{"formula": "rhombohedral Sc4Ag2ZnGa intermetallic", "sg": "R-3m", "case": "(11-20) facet, 7.1 Å film", "xc": "HISS", "E_vac − E_F [eV]": 3.93}
{"formula": "tetragonal AgIn4 intermetallic", "sg": "I4/mmm", "xc": "MACE-MPA-0 (machine-learned potential)", "Voigt–Reuss–Hill shear modulus [GPa]": 5.40, "Young's modulus E in the Hill approximation [GPa]": 15.47, "single-crystal elastic constant C11 [GPa]": 50.06, "single-crystal elastic constant C12 [GPa]": 33.50, "single-crystal elastic constant C13 [GPa]": 33.98, "single-crystal elastic constant C33 [GPa]": 44.87}
{"formula": "indium vanadate-V", "case": "hafnium substitutional on vanadium, 1 in 4", "xc": "r²SCAN+D3(BJ)-ATM", "calculated E_LUMO − E_HOMO [eV]": 0.372}
{"formula": "tetragonal lithium silver uranium fluoride (LiAgUF8)", "sg": "I-4m2", "xc": "DFT (r2SCAN)", "remark": "doubtful: the cell and its end members may not have kept one structure", "alloy formation enthalpy from the I4/mmm parent compounds Ag2UF8 and Li2UF8 [meV/atom]": 22.77}
{"formula": "BiAsS3", "sg": "Pnma", "case": "(001) surface, 13.0 Å film", "xc": "hybrid DFT (HSE06)", "conduction band minimum below the vacuum level [eV]": 4.36}
{"formula": "LaAg2Zn2 intermetallic", "case": "film with its surfaces parallel to the (100) planes, about 8 Å thick (on the ordered crystal's own axes), with Cu for the outermost Ag", "xc": "HISS", "calculated energy gap [eV]": 0.00}
{"formula": "trigonal WMoSTe3", "sg": "P3m1", "case": "phosphorus substitutional on sulfur (next to 3 Mo), 1 in 6", "xc": "r²SCAN+rVV10", "substitution energy E_sub [eV]": 1.42}
{"formula": "cubic AgAl7 intermetallic", "sg": "Fm-3m", "case": "palladium substitutional on silver, 1 in 4", "xc": "DFT (r2SCAN)", "substitution energy E_sub [eV]": -1.77}